Computed values

| Formula | Symmetry | Case | Method | Remark | Result |
|---|---|---|---|---|---|
| gas-phase dissociative electron attachment e⁻ + n-C3F7 → CF3CF2CF⁻ + F | - | parent molecule: heptafluoropropyl radical | ωB97M-V//ωB97X-D3(BJ) | not checked against measurements | 0 K thermochemical limit for the reaction 2.72 eV |
| an interstitial O2 molecule in amorphous In-Zn oxide (In:Zn = 1:5) | - | at a site beside a void where it rests at charge 0 as a triplet O2 molecule, with O bonded to In at 2.62 Å, and O bonded to Zn at 2.44 Å | HSE06 | a learned potential made the glass; not checked against measurements, and a related check on crystals missed; one site in one model; includes a lasting rearrangement of the glass | effective two-electron correlation energy (U_eff) 1.01 eV |
| OH⁺ + Hf(OH)3 + 2e⁻ fragmentation channel of gas-phase Hf(OH)4 under electron impact | - | - | B2GP-PLYP-D3(BJ)//ωB97X-D3(BJ) | not checked against measurements | 0 K thermochemical limit for the reaction 18.59 eV |
| ordered Hf0.5Zr0.5O2 | Cmmm, #65 | Si-on-Zr substitution (Si_Zr) | r²SCAN with HSE06 band edges + a polaron self-interaction correction | such peaks were too low in GaN | luminescence band maximum for radiative capture of an electron by the defect with charge +1 3.01 eV |
| Ir(111) slab with a p(2×2) array of O adatoms in threefold fcc positions (¼ monolayer) | - | surface Ir atom (bonded to 9 Ir, and to Br of the adsorbate; 1.2 Å below the adsorbate-free surface's top heavy atom) beside intact adsorbed Br2, coverage 0.98 per nm² | r²SCAN ΔSCF on r²SCAN+rVV10 geometries | at best metastable, as a reacted form is lower | Fermi-referenced Ir 4f7/2 XPS binding energy calibrated to a single measured peak 60.48 eV; Ir 4f7/2 binding energy shift relative to the substrate peak -0.33 eV; initial-state component of the Ir 4f7/2 binding energy shift with respect to the substrate line -0.39 eV; ΔBE_final(Ir 4f7/2) vs. substrate peak 0.06 eV |
| bare Mo(110) versus amorphous SiO2 with 4.1 OH per nm² | - | initial uptake of MoCl5 after the inhibitor C6H6 (100 Pa; a full layer wherever it stays), precursor at 10 Pa | transition-state theory on rev-vdW-DF2//r²SCAN+rVV10 (no better than guessing on published processes) | this method missed its lab check on sticking probabilities; first steps on ideal surfaces, not a film's selectivity; one patch of a glass that a learned potential made; the slab has a lower form; this approach missed its lab check on selectivity; uptake on Mo(110) may be too high; uptake on SiO2 may be too low | log10 of the uptake rate ratio of Mo(110) to SiO2 at 250 °C 2.0; log10 of the uptake rate ratio of Mo(110) to SiO2 at 400 °C 2.5; log10 of the uptake rate ratio of Mo(110) to SiO2 at 550 °C 2.6 |
| the gas-phase dissociation IrCp(C2Me2) → Ir(C2Me2) + Cp | - | C2Me2: 2-butyne | PBE0-D3(BJ)//ωB97X-D3(BJ) | not checked against measurements | dissociation energy at 0 K 4.86 eV |
| isolated neutral Cu–Ba diatomic system | - | lowest electronic state found, head-on collision, by centre-of-mass energy | scalar-relativistic ωB97M-V | not checked against measurements | internuclear separation at closest approach for E = 1000 eV 0.643 angstrom; internuclear separation at closest approach for E = 3000 eV 0.4593 angstrom |
| the aqueous cleavage of the Si-Si bond of Si(SiH3)(PH2)(OH)-SiH3 (a cluster model of silicon with phosphorus) by HF | - | 3 further explicit waters, etchant at 1 mol/L, associative path | ωB97M-V/SMD//B3LYP-D4 | this method missed its lab check | ΔG of the reactant complex vs. separated reactants (25 °C) 25.8 kJ/mol; free energy of TS1 with respect to the isolated reactants at 25 °C (Si–F formation with 2 H transfers) 61.1 kJ/mol; ΔG(INT) vs. separated reactants (adduct, 25 °C) 48.2 kJ/mol; relative Gibbs energy of TS2 at 25 °C (Si-Si bond cleavage and 2 H transfers, separated reactants = 0) 92.8 kJ/mol; product-complex free energy at 25 °C, referenced to the free reactants -93.4 kJ/mol |
| SiOCH modeled as methylated amorphous SiO2 with 2.8 Si-CH3 and 1.4 OH groups per nm², following O-H* + MoOCl4 → O-MoOCl3* + HCl | - | reaction MoOCl3* + H2 → MoHOCl2* + HCl, 1.45 nm² cell | r²SCAN+rVV10 | one patch of a glass that a learned potential made; the reference surface relaxed to a lower form; the slab may have a lower form | q_B(reacting Mo, TS) from Bader charge analysis 2.51 e; q_B(reacting Cl, TS) from Bader charge analysis -0.57 e |
| gas-phase reaction MoEt6 + NH3 → MoEt5(NH2) + C2H6 | - | - | CCSD(T)//PBE0-D3(BJ) | not checked against measurements; the barrier from the reactants' complex may be much higher | enthalpy of activation at 298 K (one step, relative to separated reactants) 97.7 kJ/mol |
| the first intermediate in the aqueous oxidation of the Ge-Ge bond of GeF3-GeH3 (a cluster model of germanium) by H2O2 | - | 3 further explicit waters, etchant at 1 mol/L, multistep oxidation; at this point: with the bond broken and nothing in its place | B3LYP-D4/C-PCM | - | interatomic distance r(Ge-Ge) for the bond to the departing group 5.530 angstrom |
| baddeleyite-type hafnium oxide | - | interstitial Co atom (Co_i), charge +2, spin 1/2, about Ci symmetry, nucleus: Hf with 7 O at 2.02 to 2.27 Å, 4.69 Å from the atom with the most spin, mean of 2 alike | PBEsol on HSE06 geometries | - | Voronoi atomic spin population ρ 0.003 electrons |
| AlN with 33.3% cation-site Gd doping in the layered-hexagonal (h-BN-type) phase, layers held planar | - | clamped to the wurtzite phase's (0001) plane at +1% biaxial strain, one quasi-random Al32Gd16N48 cell | PBEsol | not checked against measurements | a-axis length 3.388 angstrom; lattice constant c 4.903 angstrom |
| Ru(0001) surface carrying 5.3 adsorbed fluorine atoms per nm², with no termination before adsorption | - | 0.76 nm² cell | RPBE//r²SCAN+rVV10 | r2SCAN+rVV10 missed its lab check on level shifts | vacuum level relative to the Fermi level 5.58 eV; Φ(modified) − Φ(unmodified) 0.78 eV |
| additional ruthenium atom in the amorphous ZrO2 matrix | - | charge +2, Fermi level at mid-gap, mean over cells' lowest sites | r2SCAN | not checked against measurements; a learned potential made the glass | solution energy referenced to bulk Ru 1.57 eV; solution energy relative to a free Ru atom -4.70 eV |
| 3R-type bilayer BN with stacking sequence Ab-Bc | - | sites lettered from the bottom, anions in capitals, doped by two symmetric gates, carriers at 300 K, atoms held fixed | rev-vdW-DF2 | not checked against measurements | carrier fraction in layer 1 (counted from the bottom) at 3×10¹³ cm⁻² hole doping 0.66; carrier fraction in layer 2 (counted from the bottom) at 3×10¹³ cm⁻² hole doping 0.34; carrier fraction in layer 1 (counted from the bottom) at 1×10¹³ cm⁻² hole doping 0.80; carrier fraction in layer 2 (counted from the bottom) at 1×10¹³ cm⁻² hole doping 0.20; carrier fraction in layer 1 (counted from the bottom) at 0.3×10¹³ cm⁻² hole doping 0.87; carrier fraction in layer 2 (counted from the bottom) at 0.3×10¹³ cm⁻² hole doping 0.13 |
| the reaction BH2Cl* → BH2* + Cl* on Cu(111) | - | - | rev-vdW-DF2 | - | d(B–Cl) at the transition state for the bond being cleaved 2.40 angstrom; magnitude of the TS imaginary frequency with the slab atoms held fixed 164 cm^-1; q_Bader(ads) at the TS -0.56 e; change in forward activation energy on including zero-point energy -0.03 eV |
| gaseous AlEt2 | - | name: diethylaluminium | binary-encounter-Bethe (BEB) theory on Hartree-Fock orbitals with an ωB97M-V threshold | not checked against measurements | Maxwell-averaged electron ionisation rate coefficient ⟨σv⟩ at T_e = 2 eV 1.1e-15 m³/s; Maxwell-averaged electron ionisation rate coefficient ⟨σv⟩ at T_e = 3 eV 5.6e-15 m³/s; Maxwell-averaged electron ionisation rate coefficient ⟨σv⟩ at T_e = 5 eV 2.7e-14 m³/s; Maxwell-averaged electron ionisation rate coefficient ⟨σv⟩ at T_e = 10 eV 1.2e-13 m³/s |
| TiN(111), with a full layer of O in the places of the next N, and H on one O in three versus amorphous SiO2 with 4.1 OH per nm² | - | initial uptake of tricarbonyl(trimethylenemethane)ruthenium after the inhibitor trimethoxy(propyl)silane (100 Pa; a layer with a one-molecule gap in each cell wherever it stays), precursor at 10 Pa | transition-state theory on r²SCAN+rVV10 (no better than guessing on published processes) | this method missed its lab check on sticking probabilities; first steps on ideal surfaces, not a film's selectivity; one patch of a glass that a learned potential made; the limits are for a further step that takes 1 s or no time; the reference surface relaxed to a lower form; the slab has a lower form; this approach missed its lab check on selectivity; uptake on oxidised TiN is rough | lower-bound log₁₀ uptake-rate ratio, oxidised TiN/SiO2, at 150 °C -3.0; lower-bound log₁₀ uptake-rate ratio, oxidised TiN/SiO2, at 250 °C -4.8; lower-bound log₁₀ uptake-rate ratio, oxidised TiN/SiO2, at 350 °C -6.2; upper limit of the base-10 logarithm of the uptake rate on oxidised TiN relative to SiO2 at 150 °C 7.1; upper limit of the base-10 logarithm of the uptake rate on oxidised TiN relative to SiO2 at 250 °C 7.5; upper limit of the base-10 logarithm of the uptake rate on oxidised TiN relative to SiO2 at 350 °C -1.4 |
| Al(CH3CH(CH3)O)(N(CH3)2) adsorbed on Al-terminated Al3Ti(110) | - | - | rev-vdW-DF2 | - | nearest-neighbour Al_ads–Ti_surf distance 2.56 angstrom; shortest bond from adsorbate Al to surface Al 2.75 angstrom; nearest-neighbour O_ads–Al_surf distance 2.00 angstrom; nearest-neighbour N_ads–Al_surf distance 2.16 angstrom; internal C-C bond length of the adsorbate 1.52 angstrom; Al–O bond distance in the adsorbate 1.84 angstrom |
| gas-phase reaction PH2(OEt) → PH3 + MeCHO | - | - | CCSD(T)//PBE0-D3(BJ) | not checked against measurements | ΔrH(298 K) 58.8 kJ/mol |
| β-silicon nitride | - | interstitial Ir atom (Ir_i), in its lowest form at each charge | r2SCAN | not checked against measurements | Ω_rel at q = 0 4.8 Å³ |
| gas-phase electron-impact dissociative ionization e + ZrCl4(C2H4) → ZrCl4⁺ + C2H4 + 2e | - | - | B2GP-PLYP-D3(BJ)//ωB97X-D3(BJ) | not checked against measurements | 0 K thermochemical limit for the reaction 11.54 eV |